Compound & Symmetry & Functional & Result \\
\hline
orthorhombic Ca$_{3}$BiP & Pnma, orthorhombic & r2SCAN+rVV10 & field gradient Vzz (Bi) -11.0 ×10²¹ V/m²; field gradient's asymmetry (Bi) 0.04; quadrupole coupling size (Bi) 112 MHz; highest NQR line (Bi) 18.7 MHz; field gradient Vzz (P) -1.27 ×10²¹ V/m²; field gradient's asymmetry (P) 0.88 \\
YScPt2 & P21/m & r²SCAN & colour CIELAB (L*) 80; colour CIELAB (a*) -2; colour CIELAB (b*) 13; colour CIELAB (C*) 13 \\
monoclinic Ag$_{2}$Ga$_{2}$GeO$_{6}$ & C2/m, monoclinic & r²SCAN & elastic constant (C11) 256 GPa; elastic constant (C12) 88.9 GPa; elastic constant (C13) 37.6 GPa; elastic constant (C22) 258 GPa; elastic constant (C23) 48.2 GPa; elastic constant (C33) 290 GPa \\
Sr6ZnIn & I4/mmm & r²SCAN & mean Bader charge (Sr) 0.64 e; mean Bader charge (Zn) -1.62 e; mean Bader charge (In) -2.23 e \\
Ca4RhO6 & R-3c & r²SCAN & bulk modulus 121 GPa \\
tetragonal BaMgAgGe$_{2}$ & I$\bar{4}$m2, tetragonal & r²SCAN & elastic constant (C11) 105 GPa; elastic constant (C12) 27.4 GPa; elastic constant (C13) 35.5 GPa; elastic constant (C33) 93.6 GPa; elastic constant (C44) 50.3 GPa; elastic constant (C66) 32.6 GPa \\
monoclinic K$_{2}$Se$_{2}$O$_{7}$ & C2/c, monoclinic & r²SCAN & electron density of states mass 0.76 m_e; effective density of conduction states at 300 K 1.7e+19 per cm³; distance to the next conduction band 0.67 eV; hole mass 22 m_e; hole density of states mass 19 m_e; effective density of valence states at 300 K 2e+21 per cm³ \\
TiSnSe4 & P2/m & r2SCAN+rVV10 & interband ε2 (3 eV) 5.1; interband ε2 (5 eV) 8.6 \\
tetragonal MgZr$_{2}$Rh$_{5}$B$_{2}$ & P4/mbm, tetragonal & r²SCAN & unscreened plasma energy of free electrons 3.41 eV; least unscreened plasma energy over polarisations 0.99 eV; lowest plasmon 13.50 eV; plasmonic quality −ε1/ε2 at 633 nm 0.00; sunlight absorbed by an opaque piece 44 %; daylight through a 10 nm film 25 % \\
tetragonal SmOsSi$_{3}$ & I4mm, tetragonal & r²SCAN & nearest neighbours (Os–Si) 2.33 Å; nearest neighbours (Sm–Si) 3.08 Å \\
orthorhombic CsLaCdPo$_{3}$ & Cmcm, orthorhombic & r2SCAN+rVV10 & formation energy -1.15 eV/atom \\
monoclinic C$_{18}$H$_{16}$ & P2$_{1}$/c, monoclinic & HSE06 & theoretical band gap 2.32 eV \\